## LiBi3S5 [C2/m]
r2SCAN shifted to the HSE06 gap + SOC results
long-wavelength index of refraction: 3.62
high-frequency dielectric constant ε_∞: 13.1
optical constant n at 589 nm: 4.42
birefringence Δn at long wavelengths: 0.325
589 nm birefringence: 0.904
energy at which direct absorption first reaches 1 per micrometre: 1.09 eV

## TlNCl [Immm, #71]
r2SCAN+rVV10 shifted to the HSE06 gap results
long-wavelength index of refraction: 1.90
high-frequency dielectric constant ε_∞: 3.59
optical constant n at 589 nm: 1.95
birefringence Δn at long wavelengths: 0.111
589 nm birefringence: 0.124
Abbe no.: 21

## C₁₂H₈CuMo₃N₄O₁₁ [P1̄, #2]
r2SCAN+rVV10 shifted to the HSE06 gap results
long-wavelength index of refraction: 1.93
high-frequency dielectric constant ε_∞: 3.72
optical constant n at 589 nm: 1.97
birefringence Δn at long wavelengths: 0.262
589 nm birefringence: 0.286
Abbe no.: 29

## ZnCoF₅ [P2₁/c, #14]
r2SCAN+U shifted to the HSE06 gap results
long-wavelength index of refraction: 1.61
high-frequency dielectric constant ε_∞: 2.59
optical constant n at 589 nm: 1.64
birefringence Δn at long wavelengths: 0.095
589 nm birefringence: 0.110
Abbe no.: 26